Simulation summary

crystal, space group, case, functional, largest local spin magnetic moment μ_spin [Bohr magnetons]
HgTm(110) surface, Pm-3m, 5.2 Å thick layer, DFT (r2SCAN), 1.421